First-principles data

Task: estimate the r2SCAN+U result for ZnCrO3 (space group C2/c).
Answer: magnetic moment 0.4 μB/atom

Task: estimate the r²SCAN result for monoclinic Ba4GdPd3O12 (space group C2/m).
Answer: magnetic moment 0.3 μB/atom

Q: What does r2SCAN+rVV10 give for orthorhombic Y6AlSe4 (space group Cmcm)?
A: The magnetic moment is 0.0 μB/atom.

Task: estimate the r2SCAN+rVV10 result for orthorhombic Ba2UTe4 (space group Pbam).
Answer: magnetic moment 0.0 μB/atom

Q: What does r2SCAN+U give for orthorhombic LaMoO4 (space group Cmcm)?
A: The magnetic moment is 0.0 μB/atom.

Q: What does r2SCAN+rVV10 give for monoclinic Na3LaPu2Te6 (space group C2/m)?
A: The magnetic moment is 0.8 μB/atom.

Q: What does r²SCAN give for cubic Co10SnB3 (space group Fm-3m)?
A: The magnetic moment is 0.8 μB/atom.

Task: estimate the r2SCAN+rVV10 result for Na4Ac3NpS8 (space group R-3m).
Answer: magnetic moment 0.2 μB/atom

Task: estimate the r2SCAN+rVV10 result for trigonal NaAgOsBr6 (space group P-31c).
Answer: magnetic moment 0.0 μB/atom

Task: estimate the r2SCAN+U result for monoclinic TlFe3(CO3)4 (space group C2).
Answer: magnetic moment 0.0 μB/atom

Q: What does r2SCAN+U+rVV10 give for tetragonal Cs2WBr2F4 (space group I4/mmm)?
A: The magnetic moment is 0.0 μB/atom.

Task: estimate the r²SCAN result for tetragonal Ti2CrPtN (space group P4/mmm).
Answer: magnetic moment 0.0 μB/atom

Task: estimate the r²SCAN result for cubic CoNi7 (space group Fm-3m).
Answer: magnetic moment 0.9 μB/atom

Q: What does r²SCAN give for ZrFe2B2 (space group I4/mmm)?
A: The magnetic moment is 0.8 μB/atom.

Task: estimate the r2SCAN+U result for cubic Rb2SrNiF6 (space group Fm-3m).
Answer: magnetic moment 0.0 μB/atom

Task: estimate the r²SCAN result for monoclinic Y2FeGe2 (space group C2/m).
Answer: magnetic moment 0.0 μB/atom

Q: What does r2SCAN+rVV10 give for monoclinic K2MnP2S6 (space group P21/c)?
A: The magnetic moment is 0.0 μB/atom.

Task: estimate the r2SCAN+U result for rhombohedral EuCuO2 (space group R-3m).
Answer: magnetic moment 1.5 μB/atom

Task: estimate the r2SCAN+U+rVV10 result for triclinic CrHP2O7·7H2O (space group P-1).
Answer: magnetic moment 0.1 μB/atom

Task: estimate the r²SCAN result for orthorhombic UCrC2 (space group Pnma).
Answer: magnetic moment 0.0 μB/atom

Task: estimate the r²SCAN result for monoclinic Ag3Zn2F8 (space group C2/m).
Answer: magnetic moment 0.1 μB/atom

Task: estimate the r²SCAN result for tetragonal MgTi2Co2Ir2Al (space group P-4m2).
Answer: magnetic moment 0.0 μB/atom

Q: What does r²SCAN give for tetragonal NpIr2P2 (space group P4/nmm)?
A: The magnetic moment is 0.0 μB/atom.

Q: What does r²SCAN give for monoclinic Ba6IrIn2 (space group P21/c)?
A: The magnetic moment is 0.3 μB/atom.

Task: estimate the r2SCAN+U result for SrMnSi4O10 (space group P4/ncc).
Answer: magnetic moment 0.0 μB/atom

Task: estimate the r²SCAN result for TiW (space group Fd-3m).
Answer: magnetic moment 0.4 μB/atom

Task: estimate the r²SCAN result for monoclinic GdAu2O4 (space group C2/c).
Answer: magnetic moment 0.0 μB/atom

Q: What does r2SCAN+U give for cubic MoF3 (space group Pm-3m)?
A: The magnetic moment is 0.0 μB/atom.

Task: estimate the r²SCAN result for monoclinic Ba2Sr3Ga2 (space group C2/m).
Answer: magnetic moment 0.0 μB/atom

Task: estimate the r2SCAN+U result for tetragonal CrVAsO6 (space group P42nm).
Answer: magnetic moment 0.0 μB/atom

Q: What does r²SCAN give for Y7Zr (space group Fm-3m)?
A: The magnetic moment is 0.0 μB/atom.

Task: estimate the r²SCAN result for cubic Ra2InRuO6 (space group Fm-3m).
Answer: magnetic moment 0.0 μB/atom